r2SCAN+rVV10 predicts that VReO6 (P1) has a density of 5.81 g/cm³ and a cohesive energy of 5.76 eV/atom.

r2SCAN+U predicts that monoclinic Li2NiO3 (C2/m) has a density of 4.24 g/cm³.

DFT (r2SCAN) gives chalcopyrite GaAlAs2 (I-42d) a density of 4.48 g/cm³, an energy above competing phases of 4 meV/atom and a cohesive energy of 3.58 eV/atom.

DFT (r2SCAN) gives monoclinic LuTaO4 (P21) a density of 9.99 g/cm³ and a cohesive energy of 7.36 eV/atom. In experiments on LuTaO4 (phase not stated), the density is 9.75 g/cm³.